Computed values

HPN2 in P212121, (100) facet, film thickness 7.0 Å
functional: HSE06 hybrid DFT
ionization energy: 6.41 eV

SrAgCu2Sb2 in P-3m1, (10-10) facet, film thickness 3.8 Å
functional: WC
density of states within about 0.2 eV of the Fermi level: 0.467 states/eV per atom

Bi3Sb9Se10Cl2Te6 in P1, closely spaced impurity pair
functional: r2SCAN+D3(BJ)-ATM
remark: doubtful: the reference from which the result counts may be unsound
interaction energy of the pair (negative for attraction): -0.157 eV

Ti6NbBi in Amm2, Pb substituting for Bi, 1 in 4
functional: r2SCAN meta-GGA
density of states within about 0.4 eV of the Fermi level: 1.129 states/eV per atom

DyNiSb2 in P4/nmm
functional: DFT (PBEsol)
lattice constant a: 4.300 Å
lattice constant c: 9.243 Å

ferroelectric LiTaO3 in R3c, Al substituting for Li, 1 in 8
functional: HSE06 hybrid DFT
remark: doubtful: the moment doesn't fit the electron count, so bands are partly filled on this k-mesh
computed widest gap near the Fermi level: 4.956 eV
computed gap between filled and empty levels: 0.000 eV
net spin moment of the cell: 0.750 μB
largest spin moment on one atom: 0.193 μB
experiment: undoped LiTaO3 (R3c): band gap = 4.7 eV

VSnSe4, S on the Se site (next to 2 Sn and 1 V) in a sheet, doped with 4.17% sulfur
functional: mBEEF
net spin moment of the cell: 6.225 μB

Pd4Ag5 in I4/mmm
functional: HSE12s
computed band gap: 0.00 eV

SrRhPdP2 in I-4m2
functional: MACE-MPA-0 (machine-learned potential)
volume: 17.4 Å³ per atom

FeSi-type PdGa, Al on the Ga site, sublattice concentration 1/16
functional: r2SCAN meta-GGA
substitution energy: -0.53 eV

Zr4CuSe4S4 in F-43m, (001) surface, 5.2 Å film
functional: HSEsol
remark: doubtful: it includes the strain energy of another functional's geometry
surface energy: 0.55 J/m²

CuAl2-type Ta2Ni in I4/mcm, (100) surface, 9.2 Å film
functional: HSE06 hybrid DFT
remark: doubtful: it includes the strain energy of another functional's geometry
surface energy: 2.97 J/m²

Li2TeF6 in P312
functional: WC
hole mass (harmonic mean over directions): 2.198 m_e
shear modulus (Hill average): 16.08 GPa
Young's modulus (Hill average): 41.76 GPa
elastic constant C11: 65.44 GPa
elastic constant C12: 28.35 GPa
elastic constant C13: 21.59 GPa

HfNiAl in P-62m, Fe on the Ni site (6-fold site), sublattice concentration 1/9
functional: WC
remark: doubtful: it includes the strain energy of another functional's geometry
substitution energy: 0.98 eV

Zr5CSb3 in P63/mcm, neutral Zr vacancy (17-fold site), 36-atom cell, from the pure elements
functional: DFT (PBEsol)
formation energy: 2.97 eV

Ta2Nb2MoP5 in P-6m2, neutral Mo self-interstitial, pure-element reservoirs, 30-atom supercell
functional: HSE06 hybrid DFT
remark: doubtful: it includes the strain energy of another functional's geometry
formation energy: 6.24 eV

hafnium digermanide, (100) film, thickness ≈ 8 Å
functional: DFT (PBEsol)
work function: 4.58 eV

K2CuSb in Cmcm, Sn substituting for Sb, 1 in 8
functional: DFT (PBEsol)
remark: doubtful: the moment doesn't fit the electron count, so bands are partly filled on this k-mesh
net spin moment of the cell: 0.503 μB
largest spin moment on one atom: 0.064 μB

VMo11 in Immm, (001) facet, film thickness 19.8 Å
functional: r2SCAN meta-GGA
density of states within about 0.2 eV of the Fermi level: 0.648 states/eV per atom

Sr2CaSnTe4 in P2/m, Al on the Sn site, sublattice concentration 1/4
functional: vdW-DF
net spin moment of the cell: 1 μB
largest spin moment on one atom: 0.333 μB

Fe10B4GaGe in I422
functional: MACE-MPA-0 (machine-learned potential)
shear modulus (Hill average): 101.5 GPa
Young's modulus (Hill average): 258.6 GPa
highest zone-centre vibration of the computed cell: 559.6 cm⁻¹
energy of mixing from Fe5B2Ga and Fe5B2Ge in the I4/mcm structure: -1.828 meV/atom
Poisson's ratio (Hill average): 0.275
longitudinal speed of sound in a polycrystal: 6.537 km/s

BaCaCuN in Cmcm
functional: r2SCAN+D3(BJ)-ATM
formation energy: -0.49 eV per atom

Ca2Sr6NiPd in Amm2
functional: DFT (PBEsol)
density: 3.165 g/cm³
mean distance to the nearest neighbour: 2.851 Å
lattice constant a: 8.330 Å
lattice constant b: 8.340 Å
lattice constant c: 11.64 Å
mean distance from Pd to its 6 nearest neighbours: 2.946 Å

ScRu6P4 in P-6m2, neutral H interstitial, 33-atom host supercell
functional: HSE12s
density of states within about 0.4 eV of the Fermi level: 0.281 states/eV per atom

HfTi3Mn2 in P4/mmm, (101) surface, 11.4 Å film
functional: DFT (PBEsol)
work function: 3.87 eV

VRu4Ge3 in I4/mmm, (100) facet, film thickness 4.2 Å
functional: r2SCAN meta-GGA
work function: 4.84 eV

In3Ga3As2Sb4 in Pmm2, B on the Ga site (site 1 of 3), sublattice concentration 1/6
functional: PBEsol+D3(BJ)
computed gap between filled and empty levels: 0.000 eV

pseudobrookite magnesium dititanate, Te on the Mg site, sublattice concentration 1/6
functional: r2SCAN meta-GGA
substitution energy: 8.24 eV

SrCaCuGe2Si in Fmmm, neutral Ge interstitial, 24-atom cell
functional: HSE06 hybrid DFT
density of states within about 0.4 eV of the Fermi level: 0.199 states/eV per atom

Li3AlGa2O6 in C2/m, Zn on the Li site (site 2 of 2), sublattice concentration 1/12
functional: DFT (PBEsol)
substitution energy: 4.45 eV

KCdBi in P4/nmm
functional: OFR2
volume: 32.6 Å³ per atom

NpPd2Ge2 in I4/mmm
functional: PBEsol+SOC
density of states within about 0.2 eV of the Fermi level: 1.546 states/eV per atom
largest spin moment on one atom: 3.256 μB
largest orbital moment on one atom, in size: 3.378 μB